DFT results

| Formula | Space group | System | Method | Remark | Result |
|---|---|---|---|---|---|
| orthorhombic Gd<sub>3</sub>NbO<sub>7</sub>(100) with a rhombohedral RbErO<sub>2</sub>(10-14) overlayer | - | - | r2SCAN+rVV10 with HSE06 band edges | 4f levels left out | valence band offset E<sub>v</sub>(RbErO<sub>2</sub>) − E<sub>v</sub>(Gd<sub>3</sub>NbO<sub>7</sub>) 1.11 eV; conduction band offset E<sub>c</sub>(RbErO<sub>2</sub>) − E<sub>c</sub>(Gd<sub>3</sub>NbO<sub>7</sub>) 1.94 eV |
| hexagonal Ti<sub>3</sub>Se<sub>4</sub>(10-10) on top of 4H SiC(11-20) | - | - | r2SCAN+rVV10 with HSE06 band edges | this method failed a lab check: a barrier's change between two metals on one substrate | φ<sub>Bn</sub> 1.76 eV; φ<sub>Bp</sub> 1.38 eV |
| 1L-ZrSeS/1L-PdSe<sub>2</sub> | - | - | r2SCAN+rVV10 | - | interlayer adhesion energy 13.9 meV Å⁻²; interlayer spacing 3.23 Å; interface dipole barrier 0.100 eV |
| cubic Fe<sub>4</sub>N(111)/cubic K<sub>2</sub>Se(111) stack | - | - | r2SCAN+rVV10 | this method failed a lab check: work of separation | work of separation 0.773 J m-2 |
| P63/mmc Cr2AlC(10-10) on F-43m LiZnP(110) | - | - | r2SCAN+rVV10 with HSE06 band edges | this method failed a lab check: a barrier's change between two metals on one substrate | φ<sub>Bn</sub> 0.964 eV; φ<sub>Bp</sub> 0.888 eV |
| MgZr3N | Pm-3m | - | BEEF-vdW | - | heat of formation -0.69 eV per atom |
| Co1 Ni1 | Pbcm | (001) face | DFT (r2SCAN) | - | electron work function 4.97 eV |
| Mo(110)–HfSiO<sub>4</sub>(100) interface | - | - | r2SCAN+rVV10 with HSE06 band edges | - | φ<sub>Bn</sub> 2.53 eV |
| α-W(110) on top of zircon-type HfSiO<sub>4</sub>(101) | - | - | r2SCAN+rVV10 with HSE06 band edges | this method failed a lab check: a barrier's change between two metals on one substrate | φ<sub>Bn</sub> 3.01 eV; φ<sub>Bp</sub> 4.28 eV |
| Hg<sub>0.6875</sub>Zn<sub>0.1875</sub>Cd<sub>0.125</sub>Te/Hg<sub>0.375</sub>Cd<sub>0.625</sub>S<sub>0.25</sub>Te<sub>0.75</sub>, coherently strained to (110)-oriented CdTe | - | - | HSE06+SOC | - | conduction band offset E<sub>c</sub>(Hg<sub>0.375</sub>Cd<sub>0.625</sub>S<sub>0.25</sub>Te<sub>0.75</sub>) − E<sub>c</sub>(Hg<sub>0.6875</sub>Zn<sub>0.1875</sub>Cd<sub>0.125</sub>Te) 0.0323 eV; valence band offset E<sub>v</sub>(Hg<sub>0.6875</sub>Zn<sub>0.1875</sub>Cd<sub>0.125</sub>Te) − E<sub>v</sub>(Hg<sub>0.375</sub>Cd<sub>0.625</sub>S<sub>0.25</sub>Te<sub>0.75</sub>) 0.214 eV; computed band gap of Hg<sub>0.6875</sub>Zn<sub>0.1875</sub>Cd<sub>0.125</sub>Te 0.132 eV; computed band gap of Hg<sub>0.375</sub>Cd<sub>0.625</sub>S<sub>0.25</sub>Te<sub>0.75</sub> 0.378 eV |
| a-Al<sub>2</sub>Zr<sub>2</sub>O<sub>7</sub> in contact with 4H-SiC | - | - | r2SCAN with hybrid band edges | a learned potential made the glass; this method failed a lab check: barrier for electrons | conduction-band offset ΔE<sub>c</sub> (barrier for electrons) 0.687 eV |
| C1 N1 Ta4 | P-3m1 | partner: sapphire(0001), face: (0 0 1) | a learned potential, on a structure that it relaxed and DFT didn't | - | MLIP work of adhesion to sapphire(0001) (MLIP-relaxed, not DFT-relaxed) 1.14 J m-2; adhesion-to-cohesion ratio on sapphire(0001) from a machine-learned interatomic potential (structure optimised by the potential, not by DFT) 0.17 |
| B1 LiF(100)/zircon-type HfSiO<sub>4</sub>(100) stack | - | - | r2SCAN+rVV10 | - | work of separation 0.887 J m-2; shortest interatomic distance across the interface 1.85 Å; potential step due to the interface dipole -2.26 eV |
| cubic GaN(110) with an orthorhombic perovskite YScO<sub>3</sub>(100) overlayer | - | - | r2SCAN+rVV10 with HSE06 band edges | - | valence band offset E<sub>v</sub>(YScO<sub>3</sub>) − E<sub>v</sub>(GaN) -1.53 eV; conduction band offset E<sub>c</sub>(YScO<sub>3</sub>) − E<sub>c</sub>(GaN) 1.77 eV |
| VS<sub>2</sub> contact to ML GaTe | - | - | r2SCAN+rVV10 with HSE06 band edges | this method failed a lab check: a barrier's change between two contacts, against spectra | φ<sub>Bn</sub> 1.61 eV; φ<sub>Bp</sub> 0.517 eV |
| cubic Co<sub>2</sub>MnSi(110) on top of cubic MgSe(100) | - | - | r2SCAN+rVV10 with HSE06 band edges | this method failed a lab check: a barrier's change between two metals on one substrate | φ<sub>Bn</sub> 0.388 eV; φ<sub>Bp</sub> 2.15 eV |